1. D019 Ir$_3$W (P6$_3$/mmc), Au$_{Ir}$, 1 of 18 replaced: MS1 (remark: doubtful: it includes the strain energy of another functional's geometry) substitutional energy 1.8 eV
2. Sr2CuO3 (Immm), Pt substituting for Cu, 1 in 5: optPBE-vdW (remark: doubtful: it includes the strain energy of another functional's geometry) substitutional energy 0.2 eV
3. monoclinic NbYO$_4$, Te$_{Nb}$, 1 of 8 replaced: DFT-LDA (remark: doubtful: it includes the strain energy of another functional's geometry) substitutional energy 6.5 eV
4. rhombohedral AlAg$_2$KF$_6$ (R-3), Hg$_{Al}$, 1 of 4 replaced: PET-OMat-S (machine-learned potential) substitutional energy 8.9 eV
5. delafossite AgInO2 (R-3m), Ca substituting for In, 1 in 7: r2SCAN+D3(BJ)-ATM substitutional energy -1.5 eV
6. monoclinic HfSe$_3$ (P2$_1$/m), Ru$_{Hf}$, 1 of 8 replaced: vdW-DF3-opt1 (remark: doubtful: it includes the strain energy of another functional's geometry) substitutional energy 4.5 eV
7. CoPt2 (P-62m), Cu substituting for Pt (12-fold site), 1 in 18: MACE-MPA-0 (machine-learned potential) substitutional energy 0.1 eV
8. monoclinic Sn$_5$Pd$_2$Mg$_4$ (P2/m), Ga$_{Sn}$ (site 2 of 3), 1 of 15 replaced: HSE (remark: doubtful) substitutional energy 0.0 eV
9. monoclinic Zn$_6$Pd$_5$ (C2/m), Ni$_{Pd}$ (site 3 of 3), 1 of 15 replaced: MACE-MPA-0 (machine-learned potential) substitutional energy 0.8 eV
10. Ca2HfO4 (Pbam), Zr substituting for Hf, 1 in 4: GGA-PBEsol substitutional energy 0.2 eV
11. orthorhombic Ag$_2$CsBr$_3$ (Cmcm), Cl$_{Br}$ (4-fold site), 1 of 12 replaced: r²SCAN substitutional energy -0.1 eV
12. tetragonal Al$_2$Ni$_4$TiSc (P4/mmm), In$_{Al}$ (14-fold site), 1 of 8 replaced: r2SCAN+SOC (remark: doubtful: it includes the strain energy of another functional's geometry) substitutional energy 0.6 eV
13. Ga$_3$In$_3$SSe$_5$, Pb$_{Ga}$ (next to 1 In, 2 S and 1 Se) in a sheet, 1 of 9 replaced: HSE (remark: doubtful: it includes the strain energy of another functional's geometry) substitutional energy 1.6 eV
14. monoclinic SnGe$_6$Si$_9$ (Pm), Pb$_{Si}$ (site 1 of 9), 1 of 18 replaced: r²SCAN substitutional energy 1.0 eV
15. monoclinic MoNb$_2$Ta$_5$C$_8$ (C2/m), W$_{Nb}$, 1 of 4 replaced: r2SCAN+D3(BJ) (remark: doubtful: it includes the strain energy of another functional's geometry) substitutional energy 1.8 eV
16. orthorhombic SnPb$_3$SSe$_3$ (Pmm2), Cl$_{Se}$ (site 2 of 3), 1 of 12 replaced: DFT-LDA (remark: doubtful: it includes the strain energy of another functional's geometry) substitutional energy -0.6 eV